{"formula": "orthorhombic LaNiO3", "sg": "Imma", "xc": "r²SCAN+U", "distance between the nearest nickel and oxygen atoms [angstrom]": 1.95, "distance between the nearest lanthanum and oxygen atoms [angstrom]": 2.42}